Task: estimate the r2SCAN+rVV10 result for initially bare NiSi(010), in the setting Pnma, whose b is the shortest axis, after adsorbing 3.5 N per nm² (1.13 nm² cell) (remark: a rebuilt layer, which a real surface needn't reach; from a provisional projection; the starting surface has a lower form).
Answer: mean N–Ni bond ICOHP for added N coordinated by 2 Ni and 2 Si atoms -1.61 eV, average N–Ni bond order (ICOBI) for added N coordinated to 2 Ni and 2 Si 0.22, mean ICOHP of N–Si pairs for added N bonded to 2 Ni and 2 Si -8.80 eV and ICOBI N–Si bond order averaged over added N with 2 Ni and 2 Si neighbors 0.91